DFT results

LDA run on orthorhombic Co6NiPd in Pmm2, No. 25 finished: net spin moment = 1.28 Bohr magnetons per atom
r²SCAN run on tetragonal FeRh2Ge in I4/mmm, No. 139, (100) facet, 7.9 Å thick finished: net spin moment = 1.07 Bohr magnetons per atom